| Crystal | Space group | System | Method | Remark | Q at fixed vacancy concentration [eV] |
|---|---|---|---|---|---|
| hexagonal TaSi2 | P6222 | Ag diffusion via vacancies, on Ta's site, paired with a vacancy of Ta | DFT (r2SCAN) | this method missed its lab check; an upper bound; a lower path may be missing | 5.43 |
| hexagonal NbN | P-6m2 | Co diffusion via vacancies, on Nb's site, paired with a vacancy of Nb | PBEsol on r²SCAN geometries | the same calculation in r2SCAN missed its lab check | 2.13 |
| Ti2AlC | P63/mmc | Cu migration by the vacancy mechanism, on Al's site, paired with a vacancy of Al | RPBE on r²SCAN geometries | the same calculation in r2SCAN missed its lab check | 0.74 |
| tetragonal Al2Cu | I4/mcm | Zn diffusion via vacancies, on Al's site, paired with a vacancy of Al | DFT (r2SCAN) | this method missed its lab check | 0.54 |
| hexagonal MoP | P-6m2 | Al diffusion via vacancies, on P's site, paired with a vacancy of P | PBEsol on r²SCAN geometries | the same calculation in r2SCAN missed its lab check | 1.93 |
| Al3Sc | Pm-3m | Na migration by the vacancy mechanism, on Al's site, paired with a vacancy of Al | PBEsol on r²SCAN geometries | the same calculation in r2SCAN missed its lab check | 0.99 |
| cubic TaC | Fm-3m | Pt diffusion via vacancies, on C's site, paired with a vacancy of C | RPBE on r²SCAN geometries | the same calculation in r2SCAN missed its lab check | 3.00 |
| hexagonal TiB2 | P6/mmm | Co diffusion via vacancies, on Ti's site, paired with a vacancy of Ti | optB86b-vdW on r²SCAN geometries | the same calculation in r2SCAN missed its lab check; may not be converged with the cell's size | 4.79 |
| tetragonal Mo2N | I41/amd | W diffusion via vacancies, on Mo's site, paired with a vacancy of Mo | DFT (r2SCAN) | this method missed its lab check; the host's order may not be its lowest; the perfect host can distort, which makes this less sure; may not be converged with the cell's size; a lower path may be missing | 2.93 |
| Ti2AlN | P63/mmc | Si migration by the vacancy mechanism, on Al's site, paired with a vacancy of Al | optB86b-vdW on r²SCAN geometries | the same calculation in r2SCAN missed its lab check | 0.61 |
| orthorhombic TiSi2 | Fddd | La diffusion via vacancies, on Si's site, paired with a vacancy of Si, axes a < b < c | optB86b-vdW on r²SCAN geometries | the same calculation in r2SCAN missed its lab check; may not be converged with the cell's size | 0.22 |
| cubic AlRu | Pm-3m | Ag diffusion via vacancies, on Al's site, paired with a vacancy of Al | PBEsol on r²SCAN geometries | the same calculation in r2SCAN missed its lab check; a structure wasn't relaxed in its final electronic state; a lower, disordered structure isn't counted; an upper bound; the vacancy wasn't relaxed in its final electronic state | 3.12 |
| Ti5Si3 | P63/mcm | Li migration by the vacancy mechanism, on Ti's site, paired with a vacancy of Ti | optB86b-vdW on r²SCAN geometries | the same calculation in r2SCAN missed its lab check | 2.35 |
| cubic ZrC | Fm-3m | Cu diffusion via vacancies, on C's site, paired with a vacancy of C | DFT (r2SCAN) | this method missed its lab check | 2.92 |
| tetragonal MoSi2 | I4/mmm | Ag diffusion via vacancies, on Si's site, paired with a vacancy of Si | PBEsol on r²SCAN geometries | the same calculation in r2SCAN missed its lab check; may not be converged with the cell's size | 0.98 |
| tetragonal Nb4N3 | I4/mmm | Cu diffusion via vacancies, on Nb's site, paired with a vacancy of Nb | RPBE on r²SCAN geometries | the same calculation in r2SCAN missed its lab check | 3.07 |
| TiC | Fm-3m | Co migration by the vacancy mechanism, on C's site, paired with a vacancy of C | RPBE on r²SCAN geometries | the same calculation in r2SCAN missed its lab check; a lower path may be missing | 1.89 |
| cubic ZrN | Fm-3m | Ti diffusion via vacancies, on Zr's site, paired with a vacancy of Zr | DFT (r2SCAN) | this method missed its lab check | 3.84 |
| tetragonal Ti2CN | I41/amd | V(Ti)-mediated Ru(Ti) diffusion, an ordered alloy | PBEsol on r²SCAN geometries | the same calculation in r2SCAN missed its lab check | 3.96 |
| tetragonal Al3Ti | I4/mmm | Li diffusion via vacancies, on Al's site, paired with a vacancy of Al | PBEsol on r²SCAN geometries | the same calculation in r2SCAN missed its lab check; an upper bound | 0.80 |
| Ti2N | P42/mnm | Sn migration by the vacancy mechanism, on Ti's site, paired with a vacancy of Ti | DFT (r2SCAN) | this method missed its lab check | 0.95 |
| tetragonal AlTiN2 | I41/amd | V(N)-mediated Zn(N) diffusion, an ordered alloy | DFT (r2SCAN) | this method missed its lab check | 2.58 |
| tetragonal IrO2 | P42/mnm | Cu diffusion via vacancies, on Ir's site, paired with a vacancy of Ir | optB86b-vdW on r²SCAN geometries | the same calculation in r2SCAN missed its lab check; a structure wasn't relaxed in its final electronic state | 4.34 |
| cubic AlNi | Pm-3m | Pd diffusion via vacancies, on Al's site, paired with a vacancy of Al | RPBE on r²SCAN geometries | the same calculation in r2SCAN missed its lab check; an upper bound | 1.72 |